tetragonal LaAgAl₆ [P4/mmm], using the SrAgAl₆ cell parameters by AM05 → DOS within ~0.2 eV of E_F 0.336 states/eV per atom
Cd4S2TeSe [I-4m2] by DFT-HSE06 → heat of formation -0.53 eV/atom
trigonal Al₃B₃As₄Sb₂ [P3m1], -1.5% isotropic strain within the (0001) plane by DFT-r2SCAN → lowest Γ-point phonon frequency excluding acoustic modes (imaginary reported as negative) 42.78 cm^-1
InAl2N3 [P3m1], at 3 GPa by SOGGA11 → average volume per atom 11.8 Å³ per atom
monoclinic InAg₄Sn [C2/m] by DFT-PBEsol (remark: without LO-TO splitting) → maximum zone-center phonon frequency (no LO-TO splitting) 155 cm^-1
monoclinic MgV₂S₆ [C2/m] by DFT-PBEsol → directional harmonic mean hole mass ⟨1/m_h*⟩⁻¹ 1.005 m_0, polycrystalline shear modulus in the Voigt-Reuss-Hill approximation 15.60 GPa, E_Hill 40.02 GPa, frequency of the highest optical mode at Γ in the computed cell 536.1 cm^-1, polycrystalline Poisson's ratio ν (Hill average) 0.283, polycrystalline longitudinal sound velocity 4.407 km/s
cubic CaLiYIn [F4̄3m], using the CaLiScIn cell parameters by MS2 → theoretical VBM–CBM gap 0.00 eV
Pd4Ni [I4/mmm] by DFT-PBEsol → DOS within ~0.2 eV of E_F 1.625 states/eV per atom, spin polarization near the Fermi level -41.62 %, polycrystalline shear modulus in the Voigt-Reuss-Hill approximation 70.94 GPa, E_Hill 190.8 GPa, elastic tensor component C11 310.2 GPa, elastic tensor component C12 127.5 GPa
cubic PdZn₃N [Pm3̄m], using the PdCu₃N cell parameters by HSE12s+SOC → theoretical VBM–CBM gap 0.00 eV
monoclinic RhTeS₂ [C2/m], +2.4% biaxial strain parallel to (001), zero out-of-plane strain by DFT-HSE06 → DOS within ~0.2 eV of E_F 0.268 states/eV per atom, average band velocity magnitude at E_F 6.674 10⁵ m/s
KNbO3 [Amm2] by DFT-r2SCAN → theoretical VBM–CBM gap 2.47 eV
orthorhombic CrAlS₃ [Cmc2₁], using the CrAlSe₃ cell parameters by r2SCAN+rVV10 → largest single-site spin moment (m_max) 3.002 μB